First-principles data

Calculations on Bi3O4Br in No. 123 with MACE-MPA-0 (machine-learned potential) yield an elastic constant C44 of 7.28 GPa, a Poisson's ratio (Hill average) of 0.362, a longitudinal speed of sound in a polycrystal of 3.445 km/s, a transverse speed of sound in a polycrystal of 1.603 km/s and an elastic Debye temperature of 201.8 K.

With PBEsol, we obtain for BaAgTeF in No. 129 a shear modulus (Hill average) of 18.02 GPa, a Young's modulus (Hill average) of 48.14 GPa, an elastic constant C11 of 93.52 GPa, an elastic constant C12 of 29.19 GPa and an elastic constant C13 of 39.89 GPa.

Calculations on AgRhSe2 in No. 166 with MACE-MPA-0 (machine-learned potential) yield a volume of 20.2 Å³ per atom.

With PBEsol, we obtain for LaAg3Sb2 in No. 164 (strained +3.38% in shear between [1-100] and [11-20]) an energy relative to the unstrained cell of 3.631 meV/atom and a shear stress of 1.482 GPa.